At the DFT-r2SCAN level, a (110) slab of La4As2O3S6 (space group Iba2, #45) (outermost layer S, subsurface As, S and La) shows a surface relaxation Δz of the outer S atoms (relative to the slab center, outward positive) of 0.05 Å.
According to DFT-r2SCAN, a (110) slab of Mo5Ge3 (space group I4/mcm, #140) (outermost layer a half layer of Ge, subsurface 2 Mo) has a surface relaxation Δz of the outer Ge atoms (relative to the slab center, outward positive) of -0.10 Å.
According to r2SCAN+rVV10, a (001) slab of orthorhombic Sb2Se3 (outermost layer Se, subsurface Sb) has a surface relaxation Δz of the outer Se atoms (relative to the slab center, outward positive) of 0.05 Å.
At the r2SCAN+U level, the (11-20) surface of Sr3NiPtO6 (space group R-3c) (ending in 2 Sr over 2 O) shows a surface relaxation Δz of the outer Sr atoms (relative to the slab center, outward positive) of -0.18 Å.
According to DFT-r2SCAN, a (100) slab of WMo (space group P4/nmm, #129) (outermost layer WMo, subsurface WMo) has a surface relaxation Δz of the outer W atoms (relative to the slab center, outward positive) of -0.10 Å and a surface relaxation Δz of the outer Mo atoms (relative to the slab center, outward positive) of -0.07 Å.
According to DFT-r2SCAN, a (10-10) slab of 413 MAX phase AlTi4N3 (outermost layer a half layer of Ti4N2, subsurface AlTi2N2) has a surface relaxation Δz of the outer Ti atoms (relative to the slab center, outward positive) of -0.34 Å and a surface relaxation Δz of the outer N atoms (relative to the slab center, outward positive) of -0.18 Å.
According to DFT-r2SCAN, the (101) surface of LaPd2SbP (space group P4/nmm) (ending in La over PdP) has a surface relaxation Δz of the outer La atoms (relative to the slab center, outward positive) of -0.32 Å.
According to DFT-r2SCAN, a (001) slab of sillimanite-type LiZn(SO4)F (outermost layer 2 O, subsurface Zn) has a surface relaxation Δz of the outer O atoms (relative to the slab center, outward positive) of -0.01 Å.
At the DFT-r2SCAN level, a (10-12) slab of SrZnSi (space group P63/mmc, #194) (outermost layer ZnSi, subsurface 2 Sr) shows a surface relaxation Δz of the outer Si atoms (relative to the slab center, outward positive) of -0.17 Å and a surface relaxation Δz of the outer Zn atoms (relative to the slab center, outward positive) of -0.22 Å.
At the r2SCAN+rVV10 level, the (0001) surface of MoTe2 (space group P-6m2) (ending in Te over Mo, Te, Te, Mo, Te and Te) shows a surface relaxation Δz of the outer Te atoms (relative to the slab center, outward positive) of 0.01 Å.
According to DFT-r2SCAN, a (10-11) slab of SrCu2Si (space group R-3m, #166) (outermost layer a half layer of Si, subsurface Cu) has a surface relaxation Δz of the outer Si atoms (relative to the slab center, outward positive) of -0.25 Å.
According to DFT-r2SCAN, the (001) surface of ZrCu (space group P21/m) (ending in Zr over Cu) has a surface relaxation Δz of the outer Zr atoms (relative to the slab center, outward positive) of -0.14 Å.
At the DFT-r2SCAN level, a (20-1) slab of Nb2Se (space group C2/m, #12) (outermost layer Se, subsurface Nb and Nb) shows a surface relaxation Δz of the outer Se atoms (relative to the slab center, outward positive) of 0.04 Å.
At the r2SCAN+rVV10 level, a (001) slab of BiInSe2 (space group C2/m, #12) (outermost layer a half layer of In, subsurface Se) shows a surface relaxation Δz of the outer In atoms (relative to the slab center, outward positive) of -1.13 Å.
At the r2SCAN+rVV10 level, a (100) slab of PSe (space group P21/c, #14) (outermost layer Se, subsurface PSe) shows a surface relaxation Δz of the outer Se atoms (relative to the slab center, outward positive) of 0.01 Å.
According to DFT-r2SCAN, the (110) surface of Ca4PNSe (space group Cmcm) (ending in half a plane of Ca over Ca) has a surface relaxation Δz of the outer Ca atoms (relative to the slab center, outward positive) of -0.41 Å.